Ca2FeTaO6 (space group P21/c), at 600 K
functional: r²SCAN+U
lattice thermal conductivity κL of an individual 100 nm crystallite along the a axis: 2.5 W/(m·K)
lattice thermal conductivity κL of an individual 100 nm crystallite along the b axis: 2.4 W/(m·K)
c-axis lattice thermal conductivity of a single 100 nm grain: 2.5 W/(m·K)

InNbO4 (space group No. 12)
functional: DFT-r2SCAN
average on-site harmonic force constant for indium: 282 N/m
average on-site harmonic force constant for niobium: 552 N/m
average on-site harmonic force constant for oxygen: 226 N/m

In7AlP8 (space group No. 216), holes
functional: HSE06+SOC
thermopower at 600 K for a doping level of 1e+18 cm⁻³: 632 uV/K
thermopower at 600 K for a doping level of 1e+19 cm⁻³: 435 uV/K
thermopower at 600 K for a doping level of 1e+20 cm⁻³: 245 uV/K
thermopower at 600 K for a doping level of 1e+21 cm⁻³: 89 uV/K

Ba4Fe2S4I5 (space group No. 87)
functional: r²SCAN+rVV10
lattice vibrational free energy at 50 K: 23 meV per atom
lattice vibrational free energy at 100 K: 16 meV per atom
lattice vibrational free energy at 200 K: -12 meV per atom
lattice vibrational free energy at 298 K: -51 meV per atom
lattice vibrational free energy at 600 K: -214 meV per atom
lattice vibrational free energy at 1000 K: -491 meV per atom

PrCd3P3 (space group No. 194)
functional: DFT-r2SCAN
lattice vibrational free energy at 50 K: 29 meV per atom
lattice vibrational free energy at 100 K: 23 meV per atom
lattice vibrational free energy at 200 K: 0.0 meV per atom
lattice vibrational free energy at 298 K: -34 meV per atom
lattice vibrational free energy at 600 K: -181 meV per atom
lattice vibrational free energy at 1000 K: -435 meV per atom

Gd2GeI2 (space group No. 164), temp. 600 K
functional: r²SCAN+rVV10
phonon thermal conductivity (κph): 2.4 W/(m·K)
isotopically pure lattice thermal conductivity: 2.4 W/(m·K)
lattice contribution to the thermal conductivity with 100 nm grains: 1.8 W/(m·K)
lattice thermal diffusivity: 2.0 mm²/s
isochoric heat capacity per unit volume: 1.23 MJ/(m³ K)
heat-capacity-weighted anharmonic phonon linewidth as a percentage of frequency: 1.7

Ba4InO2 (space group No. 46)
functional: r²SCAN+rVV10
magnetic moment per atom: 0.00 Bohr magnetons per atom

Nd(HCO2)3 (space group No. 160)
functional: DFT-r2SCAN
remark: without LO-TO splitting
highest Γ-point phonon frequency: 3041 1/cm